Calculations on CaMg5P4 (P-3m1, trigonal) with HSE06 hybrid DFT yield a calculated band gap of 1.95 eV.

Calculations on Au2AgIn (P4/mmm, tetragonal) with AM05 yield a density of states within about 0.2 eV of the Fermi level of 0.338 states/eV per atom and a mean Fermi velocity of 10.35 10⁵ m/s.